[DFT-PBEsol] rock salt lanthanum monosulphide [Fm-3m, no. 225], (001)-plane biaxial strain: -2.4%: resistivity times mean free path, ρλ (in the basal plane) = 10.44 10⁻¹⁶ Ω m², resistivity times mean free path, ρλ (along c) = 11.61 10⁻¹⁶ Ω m², energy relative to the unstrained cell = 23.38 meV/atom, mean in-plane stress, positive in tension = -6.798 GPa
[PW91] hcp scandium [P6_3/mmc, no. 194]: resistivity times mean free path, ρλ (in the basal plane) = 13.91 10⁻¹⁶ Ω m², resistivity times mean free path, ρλ (along c) = 5.147 10⁻¹⁶ Ω m²
[DFT-PBE] AlB2-type yttrium diboride: resistivity times mean free path, ρλ (in the basal plane) = 10.57 10⁻¹⁶ Ω m², resistivity times mean free path, ρλ (along c) = 14.54 10⁻¹⁶ Ω m²
[DFT-PBEsol] NiAs-type SnCu: resistivity times mean free path, ρλ (in the basal plane) = 8.452 10⁻¹⁶ Ω m², resistivity times mean free path, ρλ (along c) = 10.04 10⁻¹⁶ Ω m²
[DFT-r2SCAN] TiW2 [I4/mmm]: resistivity times mean free path, ρλ (in the basal plane) = 5.730 10⁻¹⁶ Ω m², resistivity times mean free path, ρλ (along c) = 12.68 10⁻¹⁶ Ω m²
[DFT-r2SCAN] ε-hafnium(II) hydride [I4/mmm, no. 139], (001) biaxial strain, ε_∥ = +1.6%, ε_⊥ = 0: resistivity times mean free path, ρλ (in the basal plane) = 19.78 10⁻¹⁶ Ω m², resistivity times mean free path, ρλ (along c) = 19.24 10⁻¹⁶ Ω m², energy relative to the unstrained cell = 4.887 meV/atom, mean in-plane stress, positive in tension = 5.497 GPa
[DFT-r2SCAN] tin monoarsenide [I4mm, no. 107]: resistivity times mean free path, ρλ (in the basal plane) = 9.430 10⁻¹⁶ Ω m², resistivity times mean free path, ρλ (along c) = 93.95 10⁻¹⁶ Ω m²
[DFT-PBE] LiAg [P-6m2]: resistivity times mean free path, ρλ (in the basal plane) = 9.107 10⁻¹⁶ Ω m², resistivity times mean free path, ρλ (along c) = 11.01 10⁻¹⁶ Ω m²
[DFT-r2SCAN] TiMoC [I4_1md, no. 109]: resistivity times mean free path, ρλ (in the basal plane) = 13.26 10⁻¹⁶ Ω m², resistivity times mean free path, ρλ (along c) = 17.98 10⁻¹⁶ Ω m², Poisson's ratio (Hill average) = 0.340, longitudinal speed of sound in a polycrystal = 6.702 km/s, transverse speed of sound in a polycrystal = 3.303 km/s, elastic Debye temperature = 470.8 K
[DFT-r2SCAN] hexagonal disilver oxide [P-3m1, no. 164], lattice parameters set to Ag2F values: resistivity times mean free path, ρλ (in the basal plane) = 11.80 10⁻¹⁶ Ω m², resistivity times mean free path, ρλ (along c) = 13.74 10⁻¹⁶ Ω m²
[DFT-r2SCAN] tetragonal lanthanum carbide: resistivity times mean free path, ρλ (in the basal plane) = 14.95 10⁻¹⁶ Ω m², resistivity times mean free path, ρλ (along c) = 9.791 10⁻¹⁶ Ω m²
[DFT-r2SCAN] Hf2CP [R-3m, no. 166]: resistivity times mean free path, ρλ (in the basal plane) = 10.44 10⁻¹⁶ Ω m², resistivity times mean free path, ρλ (along c) = 28.23 10⁻¹⁶ Ω m²
[DFT-r2SCAN] Ti2Li [I4/mmm, no. 139]: resistivity times mean free path, ρλ (in the basal plane) = 19.22 10⁻¹⁶ Ω m², resistivity times mean free path, ρλ (along c) = 13.98 10⁻¹⁶ Ω m²
[DFT-r2SCAN] Ti2PtAl [P3m1, no. 156]: resistivity times mean free path, ρλ (in the basal plane) = 10.39 10⁻¹⁶ Ω m², resistivity times mean free path, ρλ (along c) = 57.75 10⁻¹⁶ Ω m²
[DFT-PBEsol] alpha-diplatinum silicide, 1.5 GPa: resistivity times mean free path, ρλ (in the basal plane) = 17.42 10⁻¹⁶ Ω m², resistivity times mean free path, ρλ (along c) = 6.211 10⁻¹⁶ Ω m²
[DFT-PBEsol] rock salt indium(II) telluride, (111)-plane biaxial strain: -2%: resistivity times mean free path, ρλ (in the basal plane) = 11.85 10⁻¹⁶ Ω m², resistivity times mean free path, ρλ (along c) = 10.85 10⁻¹⁶ Ω m², mean in-plane stress, positive in tension = -1.321 GPa
[DFT-PBE] bcc vanadium metal, under uniaxial strain of +0.5% in the [001] direction: resistivity times mean free path, ρλ (in the basal plane) = 3.494 10⁻¹⁶ Ω m², resistivity times mean free path, ρλ (along c) = 3.543 10⁻¹⁶ Ω m², energy relative to the unstrained cell = 0.123 meV/atom, uniaxial stress, positive in tension = 0.711 GPa
[DFT-r2SCAN] WSiC2 [P3m1, no. 156]: resistivity times mean free path, ρλ (in the basal plane) = 16.83 10⁻¹⁶ Ω m², resistivity times mean free path, ρλ (along c) = 19.32 10⁻¹⁶ Ω m²
[WC] In [I4/mmm]: resistivity times mean free path, ρλ (in the basal plane) = 6.912 10⁻¹⁶ Ω m², resistivity times mean free path, ρλ (along c) = 7.654 10⁻¹⁶ Ω m²
[PBE+rVV10L] AlB2-type molybdenum diboride: resistivity times mean free path, ρλ (in the basal plane) = 5.546 10⁻¹⁶ Ω m², resistivity times mean free path, ρλ (along c) = 4.672 10⁻¹⁶ Ω m²
[DFT-r2SCAN] rock-salt TaC [Fm-3m], +3.6% uniaxial strain along [001]: resistivity times mean free path, ρλ (in the basal plane) = 7.007 10⁻¹⁶ Ω m², resistivity times mean free path, ρλ (along c) = 7.426 10⁻¹⁶ Ω m², energy relative to the unstrained cell = 25.96 meV/atom, uniaxial stress, positive in tension = 20.64 GPa
[DFT-PBE] ZrNbSi [P3m1, no. 156]: resistivity times mean free path, ρλ (in the basal plane) = 10.62 10⁻¹⁶ Ω m², resistivity times mean free path, ρλ (along c) = 20.70 10⁻¹⁶ Ω m²
[DFT (LDA)] bcc elemental lithium, (111)-plane biaxial strain: -0.75%: resistivity times mean free path, ρλ (in the basal plane) = 9.326 10⁻¹⁶ Ω m², resistivity times mean free path, ρλ (along c) = 9.386 10⁻¹⁶ Ω m², energy relative to the unstrained cell = 0.214 meV/atom, mean in-plane stress, positive in tension = -0.279 GPa
[DFT-PBEsol] L12 HfRh3, (001)-plane biaxial strain: -1.2%: resistivity times mean free path, ρλ (in the basal plane) = 7.093 10⁻¹⁶ Ω m², resistivity times mean free path, ρλ (along c) = 7.555 10⁻¹⁶ Ω m², energy relative to the unstrained cell = 4.915 meV/atom, mean in-plane stress, positive in tension = -4.566 GPa
[DFT-PBEsol] Ti2Cd [I4/mmm]: resistivity times mean free path, ρλ (in the basal plane) = 13.85 10⁻¹⁶ Ω m², resistivity times mean free path, ρλ (along c) = 24.83 10⁻¹⁶ Ω m²
[DFT-r2SCAN] Hf2Pd [I4/mmm, no. 139], lattice parameters set to Hf2Cu values: resistivity times mean free path, ρλ (in the basal plane) = 12.92 10⁻¹⁶ Ω m², resistivity times mean free path, ρλ (along c) = 9.730 10⁻¹⁶ Ω m²
[DFT-PBEsol] B1 titanium(IV) carbide, (001) biaxial strain, ε_∥ = +1.6%, ε_⊥ = 0: resistivity times mean free path, ρλ (in the basal plane) = 24.27 10⁻¹⁶ Ω m², resistivity times mean free path, ρλ (along c) = 25.43 10⁻¹⁶ Ω m², energy relative to the unstrained cell = 10.08 meV/atom, mean in-plane stress, positive in tension = 9.822 GPa
[DFT-PBEsol] HfTiN2 [P-6m2]: resistivity times mean free path, ρλ (in the basal plane) = 23.35 10⁻¹⁶ Ω m², resistivity times mean free path, ρλ (along c) = 8.251 10⁻¹⁶ Ω m², Poisson's ratio (Hill average) = 0.262, longitudinal speed of sound in a polycrystal = 6.945 km/s, transverse speed of sound in a polycrystal = 3.945 km/s, elastic Debye temperature = 598.3 K
[optB86b-vdW] titanium [Fm-3m, no. 225], (111) biaxial strain, ε_∥ = +1.6%, ε_⊥ = 0: resistivity times mean free path, ρλ (in the basal plane) = 5.394 10⁻¹⁶ Ω m², resistivity times mean free path, ρλ (along c) = 5.706 10⁻¹⁶ Ω m², energy relative to the unstrained cell = 6.136 meV/atom, mean in-plane stress, positive in tension = 3.932 GPa
[PBE+D3] copper, under uniaxial strain of +3% in the [111] direction: resistivity times mean free path, ρλ (in the basal plane) = 6.607 10⁻¹⁶ Ω m², resistivity times mean free path, ρλ (along c) = 6.675 10⁻¹⁶ Ω m², energy relative to the unstrained cell = 6.068 meV/atom, uniaxial stress, positive in tension = 5.922 GPa
[DFT-r2SCAN] MoGeC2 [R3m, no. 160]: resistivity times mean free path, ρλ (in the basal plane) = 15.99 10⁻¹⁶ Ω m², resistivity times mean free path, ρλ (along c) = 72.79 10⁻¹⁶ Ω m²
[DFT-PBEsol] AlWCO [P3m1, no. 156]: resistivity times mean free path, ρλ (in the basal plane) = 12.32 10⁻¹⁶ Ω m², resistivity times mean free path, ρλ (along c) = 22.82 10⁻¹⁶ Ω m²